Calculated properties

1. Mg3VO4 (space group P2/c): DFT-HSE06 computed VBM–CBM gap 3.32 eV
2. SrMg2S3 (space group P-3m1, no. 164): GLLB-SC computed VBM–CBM gap 4.75 eV
3. SrCaMgGa (space group F-43m): DFT-PBEsol computed VBM–CBM gap 0.00 eV
4. ZnCaO2 (space group R-3m, no. 166), at the lattice parameters of SrZnO2: DFT-r2SCAN computed VBM–CBM gap 2.49 eV